We ran r2SCAN meta-GGA on ordered Ba₀.₇₅Ca₀.₂₅Mg [P4/mmm] and found that its Mg–Mg nearest-neighbor distance is 3.45 Å, its Ca–Mg nearest-neighbor distance is 3.48 Å and its Ba–Mg nearest-neighbor distance is 3.76 Å.
We ran r2SCAN meta-GGA on Ag5SeF4 [I4/m] and found that its Ag–F nearest-neighbor distance is 2.27 Å and its Ag–Se nearest-neighbor distance is 2.52 Å.
When YNb₂Co₉ [R3̄m] is calculated with r2SCAN meta-GGA, the Co–Co nearest-neighbor distance is 2.38 Å, the Nb–Co nearest-neighbor distance is 2.79 Å and the Y–Co nearest-neighbor distance is 2.79 Å.
When ZnCr2TiO6 [R3] is calculated with r²SCAN+U, the Ti–O nearest-neighbor distance is 1.89 Å, the Zn–O nearest-neighbor distance is 1.96 Å and the Cr–O nearest-neighbor distance is 1.97 Å.
We ran r²SCAN+rVV10 on CdMnIn₄Se₈ [P4̄] and found that its Mn–Se nearest-neighbor distance is 2.55 Å, its In–Se nearest-neighbor distance is 2.60 Å and its Cd–Se nearest-neighbor distance is 2.64 Å.
We ran r2SCAN meta-GGA on Rh₄ZnSi₂ [P4/mmm] and found that its Rh–Si nearest-neighbor distance is 2.46 Å and its Rh–Zn nearest-neighbor distance is 2.51 Å.
We ran r2SCAN meta-GGA on Rb3Pa2O5F2 [I4/mmm] and found that its Pa–O nearest-neighbor distance is 2.20 Å, its Pa–F nearest-neighbor distance is 2.36 Å, its Rb–F nearest-neighbor distance is 2.80 Å and its Rb–O nearest-neighbor distance is 3.03 Å.
We ran r²SCAN+rVV10 on CaHgBr₂ [R3̄m] and found that its Ca–Br nearest-neighbor distance is 2.88 Å and its Hg–Br nearest-neighbor distance is 3.84 Å.
When NiPdGaAl [P4mm] is calculated with r2SCAN meta-GGA, the Ni–Ga nearest-neighbor distance is 2.49 Å, the Ni–Al nearest-neighbor distance is 2.50 Å and the Pd–Al nearest-neighbor distance is 2.62 Å.
When PbInTiBr₆ [P1] is calculated with r²SCAN+U+rVV10, the Ti–Br nearest-neighbor distance is 2.54 Å, the Pb–Br nearest-neighbor distance is 2.93 Å and the In–Br nearest-neighbor distance is 3.20 Å.
We ran r2SCAN meta-GGA on Rb₃HSe₂O₈ [C2/c] and found that its H–O nearest-neighbor distance is 1.21 Å, its Se–O nearest-neighbor distance is 1.63 Å and its Rb–O nearest-neighbor distance is 2.86 Å.
We ran r²SCAN+rVV10 on AgAuSnSe4 [Imma] and found that its Ag–Se nearest-neighbor distance is 2.55 Å, its Au–Se nearest-neighbor distance is 2.56 Å and its Sn–Se nearest-neighbor distance is 2.63 Å.
We ran r2SCAN meta-GGA on PdAlO₂ [P6₃/mmc] and found that its Al–O nearest-neighbor distance is 1.89 Å and its Pd–O nearest-neighbor distance is 2.03 Å.
When Rb2HoPuTe4 [P2/m] is calculated with r²SCAN+rVV10, the Ho–Te nearest-neighbor distance is 3.08 Å, the Pu–Te nearest-neighbor distance is 3.15 Å and the Rb–Te nearest-neighbor distance is 3.59 Å.
We ran r2SCAN meta-GGA on DyRu₂P₂ [I4/mmm] and found that its Ru–P nearest-neighbor distance is 2.34 Å and its Dy–P nearest-neighbor distance is 3.09 Å.
When BaIrP [Cmce] is calculated with r2SCAN meta-GGA, the Ir–P nearest-neighbor distance is 2.24 Å and the Ba–P nearest-neighbor distance is 3.38 Å.
We ran r2SCAN meta-GGA on KBaVO₄ [Pnma] and found that its V–O nearest-neighbor distance is 1.70 Å, its Ba–O nearest-neighbor distance is 2.69 Å and its K–O nearest-neighbor distance is 2.73 Å.
When ordered Rb₀.₅Na₀.₅NpBr₄ [P1̄] is calculated with r²SCAN+rVV10, the Np–Br nearest-neighbor distance is 2.84 Å, the Na–Br nearest-neighbor distance is 2.89 Å and the Rb–Br nearest-neighbor distance is 3.25 Å.
When RbK2PuI6 [R3] is calculated with r²SCAN+rVV10, the Pu–I nearest-neighbor distance is 3.11 Å, the K–I nearest-neighbor distance is 3.43 Å and the Rb–I nearest-neighbor distance is 3.52 Å.
We ran r2SCAN meta-GGA on Ag2Mo3OSe6 [P-62m] and found that its O–Se nearest-neighbor distance is 2.28 Å, its Ag–Se nearest-neighbor distance is 2.52 Å and its Mo–Se nearest-neighbor distance is 2.52 Å.
We ran r2SCAN meta-GGA on Ti4SnSb2 [I-42d] and found that its Ti–Sb nearest-neighbor distance is 2.80 Å and its Ti–Sn nearest-neighbor distance is 2.84 Å.
We ran r2SCAN meta-GGA on Y6SeS5 [C2/m] and found that its Y–S nearest-neighbor distance is 2.69 Å and its Y–Se nearest-neighbor distance is 2.88 Å.
When Mg₃₀ZnNiO₃₂ [P4/mmm] is calculated with r²SCAN+U, the Mg–O nearest-neighbor distance is 2.08 Å, the Ni–O nearest-neighbor distance is 2.11 Å and the Zn–O nearest-neighbor distance is 2.13 Å.
We ran r2SCAN meta-GGA on LaRuZn₂ [C2/c] and found that its Zn–Zn nearest-neighbor distance is 2.49 Å, its Ru–Zn nearest-neighbor distance is 2.56 Å and its La–Ru nearest-neighbor distance is 2.61 Å.
We ran r2SCAN meta-GGA on Ta₂V₃Rh [P6₃/mmc] and found that its V–V nearest-neighbor distance is 2.41 Å, its V–Rh nearest-neighbor distance is 2.56 Å and its Ta–Rh nearest-neighbor distance is 2.92 Å.
We ran r²SCAN+rVV10 on beta-PdCl₂ [R3̄] and found that its Pd–Cl nearest-neighbor distance is 2.32 Å.
We ran r2SCAN meta-GGA on MoNi₁₄Pt [Amm2] and found that its Ni–Ni nearest-neighbor distance is 2.45 Å, its Ni–Pt nearest-neighbor distance is 2.49 Å and its Mo–Ni nearest-neighbor distance is 2.51 Å.
When PrPdSb₂ [P4/nmm] is calculated with r²SCAN+rVV10, the Pd–Sb nearest-neighbor distance is 2.68 Å, the Sb–Sb nearest-neighbor distance is 3.16 Å and the Pr–Sb nearest-neighbor distance is 3.32 Å.
We ran r2SCAN meta-GGA on LaRh₅SnP₂ [P4/mmm] and found that its Rh–P nearest-neighbor distance is 2.26 Å, its Rh–Sn nearest-neighbor distance is 2.67 Å and its La–Rh nearest-neighbor distance is 2.88 Å.
We ran r²SCAN+rVV10 on C₁₂H₁₄CuN₄O₄ [Fdd2] and found that its N–H nearest-neighbor distance is 1.03 Å, its C–H nearest-neighbor distance is 1.09 Å, its C–O nearest-neighbor distance is 1.25 Å, its C–N nearest-neighbor distance is 1.33 Å, its C–C nearest-neighbor distance is 1.40 Å and its Cu–O nearest-neighbor distance is 1.93 Å.
We ran r2SCAN meta-GGA on Na₂HfTeO₆ [R3̄] and found that its Te–O nearest-neighbor distance is 1.91 Å, its Hf–O nearest-neighbor distance is 2.06 Å and its Na–O nearest-neighbor distance is 2.36 Å.
When PuSiPO [Pmc2₁] is calculated with r2SCAN meta-GGA, the Si–O nearest-neighbor distance is 1.80 Å, the Si–P nearest-neighbor distance is 2.40 Å and the Pu–O nearest-neighbor distance is 2.58 Å.